HISS run on antifluorite Mg2C, (110) surface plane, film 7.7 angstroms in thickness finished: calculated band gap = 1.23 eV
rVV10 run on HfZr3Bi4 (space group Pmmn), neutral Zr vacancy (next to 6 Bi, 1 Hf and 3 Zr), relative to the pure elements, supercell of 32 atoms (remark: doubtful: it includes the strain energy of another functional's geometry) finished: formation energy = 1.90 eV
MACE-MPA-0 (machine-learned potential) run on OsTe2 (space group Pnnm), (010) surface, 12.8 Å film finished: surface energy = 0.77 J/m²
r2SCAN meta-GGA run on powellite (CaMoO4), Ta at the Ca position, substitution level 1/4 finished: net spin moment of the cell = 3 μB
mBEEF run on CuBS2 (space group I-42d), Re substituting for Cu, 10% Re finished: net spin moment of the cell = 2 μB
HISS run on Ga4SeS3 (space group Cm) finished: calculated band gap = 2.50 eV
DFT (PBEsol) run on Ti2WAl (space group Fm-3m), (110) surface plane, film 6.7 angstroms in thickness (remark: doubtful: the average over energy may be far from the value at the Fermi level itself, and can even change the other way) finished: density of states within about 0.2 eV of the Fermi level = 1.090 states/eV per atom
PET-MAD-S 1.6 (machine-learned potential) run on SrPt2In3 (space group Cmcm) finished: formation energy = -0.67 eV per atom
DSH run on KHSe (space group Cc) finished: calculated band gap = 5.64 eV
r2SCAN meta-GGA run on Ag3VSe4 (space group P-43m), neutral vanadium vacancy, 32-atom supercell finished: mean outward shift of the defect site's first shell of neighbours = 0.652 Å, largest shift of a host atom = 0.819 Å
r2SCAN+SOC run on PdPtSb2 (space group P-3m1), (10-10) surface, 14.3 Å film finished: density of states within about 0.2 eV of the Fermi level = 0.377 states/eV per atom
rVV10 run on Sn2ZrF8 (space group C2/m) finished: volume = 17.2 Å³ per atom
DFT (PBEsol) run on Fe2Co3Ge (space group P-3m1), (10-10) surface plane, film 3.4 angstroms in thickness (remark: doubtful) finished: density of states within about 0.2 eV of the Fermi level = 0.933 states/eV per atom, spin polarisation near the Fermi level = -56.68 %
MS-PBEl run on ZrIr2Si, film with its surfaces parallel to the (001) planes, film thickness ~10 Å, plane indexed on the ordered lattice finished: work function = 4.41 eV
r2SCAN meta-GGA run on FrLiMgTe2 (space group I-4m2), (100) surface plane, film 6.9 angstroms in thickness (remark: doubtful: the cells may differ in a second way, such as a distortion that only some of them made, so their differences needn't come from the stated change) finished: electron affinity = 2.72 eV
DFT (PBEsol) run on TaNbMo2P4 (space group P3m1), Cl substituting for P (site 3 of 8), 4.17% Cl finished: density of states within about 0.4 eV of the Fermi level = 0.444 states/eV per atom
HISS run on stannite CuZn2InS4 (space group I-42m), (100) surface plane, film 10.8 angstroms in thickness finished: calculated band gap = 2.90 eV
DFT-LDA run on Rb2CdCl2Br2 (space group I4/mmm) finished: lowest optical phonon at the zone centre (negative if imaginary) = 43.89 cm⁻¹
HSE03 run on Mg2SiTe4 (space group I-42m) finished: calculated widest gap near the Fermi level = 2.201 eV, calculated gap between filled and empty levels = 2.201 eV
HSE06 hybrid DFT run on NaLiZnSe2 (space group C2/m), (010) surface plane, film 8.1 angstroms in thickness finished: ionization potential = 5.45 eV
r2SCAN+rVV10 run on FrAsTeO6 (space group P312) finished: calculated widest gap near the Fermi level = 3.576 eV, calculated gap between filled and empty levels = 3.576 eV
BEEF-vdW run on SrCaNi4Sn2 (space group P-6m2), In substituting for Sn, 1 in 8 (remark: doubtful: it includes the strain energy of another functional's geometry) finished: substitution energy = 0.60 eV
DFT (PBEsol) run on CaLaRh4In2 (space group P-6m2), (11-20) surface plane, film 9.1 angstroms in thickness finished: surface energy = 1.19 J/m²
r2SCAN meta-GGA run on chalcostibite CuSbS2, Hf at the Sb position, substitution level 1/8 finished: lattice constant a = 6.124 Å, lattice constant b = 3.779 Å, lattice constant c = 14.24 Å, mean distance from the doped site to its 3 nearest neighbours = 2.504 Å, change in volume per atom = -1.935 %
WC run on InAlAsSb (space group P3m1), (11-20) surface plane, film 6.5 angstroms in thickness finished: ionization potential = 4.98 eV
r2SCAN+D3(BJ) run on ScAg2ZnF7 (space group Imm2), Cu at the Zn position, substitution level 1/4 finished: calculated widest gap near the Fermi level = 1.514 eV, calculated gap between filled and empty levels = 1.514 eV
vdW-DF3-opt2 run on TiNbSb (space group P4/nmm), (100) surface plane, film 8.8 angstroms in thickness finished: calculated band gap = 0.00 eV
HSE06 hybrid DFT run on DyAl3 (space group Pm-3m) finished: net magnetic moment = 1.10 μB per atom
Stillinger-Weber (force field) run on Cd2Hg2ZnS5 (space group I-4m2) finished: volume = 23.8 Å³ per atom
DFT (PBEsol) run on RuIr3Co3 (space group P6_3/m), Fe at the Ru position, substitution level 1/4 finished: lattice constant a = 6.904 Å, lattice constant c = 4.186 Å, mean distance from the doped site to its 12 nearest neighbours = 2.563 Å, change in volume per atom = -0.596 %
DFT-LDA run on Ti3Sb (space group I4/mcm), (101) surface plane, film 4.6 angstroms in thickness finished: density of states within about 0.2 eV of the Fermi level = 1.140 states/eV per atom
HSE12s+SOC run on KTlSe2 (space group I4/mcm), (100) surface plane, film 12.0 angstroms in thickness (remark: doubtful: it includes the strain energy of another functional's geometry) finished: surface energy = 0.17 J/m²